Ca$_3$LaInSnGe$_4$ [Pm, #6]; SevenNet-l3i5 (machine-learned potential); aggregate shear-wave velocity V$_S$: 1.909 km/s; Debye temperature from elastic wave velocities: 217.5 K
Mo$_2$WPt$_6$CuNi$_2$ [Cmmm, #65]; EAM (force field); aggregate shear-wave velocity V$_S$: 1.587 km/s; Debye temperature from elastic wave velocities: 219.9 K
CaEuPBr [P2/m]; MACE-MPA-0 (machine-learned potential); aggregate shear-wave velocity V$_S$: 2.309 km/s; Debye temperature from elastic wave velocities: 248.8 K
NbW$_2$B$_6$ [R$\bar{3}$m, #166]; PET-OMAD-S (machine-learned potential); aggregate shear-wave velocity V$_S$: 3.826 km/s; Debye temperature from elastic wave velocities: 613.0 K
HgZn2CdS4 [Pm]; Stillinger-Weber (force field); aggregate shear-wave velocity V$_S$: 2.489 km/s; Debye temperature from elastic wave velocities: 295.2 K
SrCa$_5$Sn$_{10}$ [Amm2, #38]; SevenNet-0 (machine-learned potential); aggregate shear-wave velocity V$_S$: 1.019 km/s; Debye temperature from elastic wave velocities: 111.7 K
Cu$_3$AgHg$_2$Si$_2$Se$_4$Te$_4$ [C2, #5]; MACE-MPA-0+D3(BJ) (machine-learned potential); aggregate shear-wave velocity V$_S$: 1.482 km/s; Debye temperature from elastic wave velocities: 168.4 K
MgZn$_2$NiO$_4$ [Cmmm, #65]; rigid-ion Morse (force field); aggregate shear-wave velocity V$_S$: 4.203 km/s; Debye temperature from elastic wave velocities: 662.9 K
Rb$_2$Ag$_2$CdHgSe$_4$ [C222, #21]; PET-MAD-S 1.6 (machine-learned potential); aggregate shear-wave velocity V$_S$: 1.305 km/s; Debye temperature from elastic wave velocities: 143.7 K
Li2AlGaTe2Se2 [P1]; PET-OMat-S (machine-learned potential); aggregate shear-wave velocity V$_S$: 1.950 km/s; Debye temperature from elastic wave velocities: 215.5 K
V$_4$PdAu$_3$Ni$_{16}$ [P$\bar{4}$3m, #215]; PET-OMat-S (machine-learned potential); aggregate shear-wave velocity V$_S$: 2.978 km/s; Debye temperature from elastic wave velocities: 429.9 K
CaMg$_4$NbO$_6$ [C2/m, #12]; SevenNet-0 (machine-learned potential); aggregate shear-wave velocity V$_S$: 3.627 km/s; Debye temperature from elastic wave velocities: 547.3 K